Calculations on the gas-phase protolysis NbCp(CO)4 + HCOOH → Nb(HCOO)(CO)4 + CpH with transition-state theory with Eckart tunneling on ωB97M-V//ωB97X-D3(BJ) (remark: this method missed its lab check on rates) yield a base-10 logarithm of the limiting high-pressure rate constant k∞ in cm³ molecule⁻¹ s⁻¹ at 100 °C of -36.7, a base-10 logarithm of the limiting high-pressure rate constant k∞ in cm³ molecule⁻¹ s⁻¹ at 200 °C of -32.3, a base-10 logarithm of the limiting high-pressure rate constant k∞ in cm³ molecule⁻¹ s⁻¹ at 300 °C of -29.3 and a base-10 logarithm of the limiting high-pressure rate constant k∞ in cm³ molecule⁻¹ s⁻¹ at 400 °C of -27.1.

Calculations on Zn_Cu–Zn_Cu in cuprite (dicopper oxide) (minimum-energy configuration at every charge state) with DFT-HSE06 (remark: the supercell may bias an open shell's anisotropy; not checked against measurements) yield a lowest diagonal component of the elastic dipole tensor in its principal axes, for charge state +1 and a Fermi level at the valence band edge (positive if it swells the crystal) of 3.6 eV, a middle of the three eigenvalues of the elastic dipole P, charge state q = +1, Fermi level pinned at the VBM, P > 0 for expansion of 4.6 eV and a largest principal value of the elastic dipole tensor in charge state +1 with the Fermi level at the VBM (positive for lattice expansion) of 5.2 eV.

With DD-RSH-CAM, we obtain for the Gd_Ga defect in AlGaSb2 (P-4m2) (ordered alloy) a dNN(Gd–Sb) at q = 0 of 2.94 angstrom and a Gd dopant offset from the lattice site at q = 0 of 0.10 angstrom.

Calculations on bromine at the coincidence-lattice interface of copper (111) with the (0001) face of β-phase Si3N4 (A = 0.50 nm² per solute, coincidence lattice of 9:1 surface meshes, azimuthal rotation 0°, Si3N4 strained by -0.3% and -0.3%) with DFT-r2SCAN (remark: this method missed its lab check; an idealized interface, with no sites tried inside the Si3N4; may not be fully relaxed; the conductor would break within itself first; the fracture surfaces are metastable) yield a solute-induced change in the work of separation per solute atom in the Rice-Wang model, solute on the Cu side after fracture (negative = embrittling) of -3.20 eV and a W_sep(segregated) − W_sep(clean), solute on the Cu free surface of -1.03 J m-2.